Computed values

formula & space group & method & result \\
\hline
Rb3CaCr2Br9 & P-3m1 & r²SCAN+U+rVV10 & saturation magnetization 0.20 T; spin polarization ratio at the Fermi level 100 % \\
Eu$_2$Tc$_2$O$_7$ pyrochlore & - & r²SCAN & calculated E$_g$ (insulating spin channel) 1.13 eV \\
HgAt$_3$ & C2, No. 5 & r²SCAN+rVV10 & mean atomic volume 43 A^3/atom \\
C$_{15}$H$_{11}$NO & P-1, No. 2 & r²SCAN + spin-orbit coupling & hole-band spin splitting 0.00 meV; valence-band spin-splitting strength α$_v$ 0.00 eV Å; spin splitting of the conduction band 0.00 meV; conduction band spin splitting parameter α$_c$ 0.00 eV Å \\